Calculated properties

We ran r2SCAN with HSE06 band edges on bismuth substituting for lead in UPbO$_{4}$ (space group No. 57) (remark: further charges may be stable) and found that its emission width at 300 K (hole capture at charge 0) is 0.57 eV.